DFT results

r2SCAN+U run on Cs2O7SrU2 (space group No. 139) finished: magnitude of the Sr quadrupole coupling constant = 4.19 MHz, Sr NQR frequency ν_NQR (highest line) = 0.699 MHz
DFT (r2SCAN) run on BaIrF6 (barium hexafluoroiridate(IV)) (space group No. 148) finished: B0 = 43 GPa
r2SCAN+U run on Fe2MgO6Pd (space group No. 146) finished: 11 component of the elastic stiffness tensor in Voigt notation = 326 GPa, 12 component of the elastic stiffness tensor in Voigt notation = 152 GPa, 13 component of the elastic stiffness tensor in Voigt notation = 141 GPa, 33 component of the elastic stiffness tensor in Voigt notation = 288 GPa, 44 component of the elastic stiffness tensor in Voigt notation = 98.6 GPa, 14 component of the elastic stiffness tensor in Voigt notation = 2.3 GPa
DFT (r2SCAN) run on ordered Rb0.5Na0.5CuF3 (space group No. 123) finished: E_form = -2.29 eV/atom